DFT results

Calculations on LiAgTa2O6 [R32] with SevenNet-l3i5 (machine-learned potential) (remark: doubtful: the cell and its end members may not have kept one structure) yield an AgTaO3–LiTaO3 mixing energy (R-3c endmembers as reference) of 18.92 meV per atom.